## AlN(10$\bar{1}$0)-supported Zn_3 cluster (bare support), lowest flat-lying form
r²SCAN+rVV10 results
remark: the flat form isn't level
min. d(Zn–Zn), intracluster: 2.46 Å
distance to the nearest surface N atom: 1.97 Å
cluster net charge from Bader analysis: -0.04 e
net spin magnetisation of the cluster by Hirshfeld partitioning: 0.0 Bohr magnetons
metal–support adhesion energy of the whole cluster, with the free cluster held in its adsorbed shape (positive if bound): 3.28 eV

## zinc cluster (n = 4) on a monolayer WSe$_2$ support, lowest heaped or upright form
r²SCAN+rVV10 results
min. d(Zn–Zn), intracluster: 2.59 Å
distance to the nearest surface Se atom: 3.40 Å
cluster net charge from Bader analysis: 0.13 e
net spin magnetisation of the cluster by Hirshfeld partitioning: 0.0 Bohr magnetons
metal–support adhesion energy of the whole cluster, with the free cluster held in its adsorbed shape (positive if bound): 0.55 eV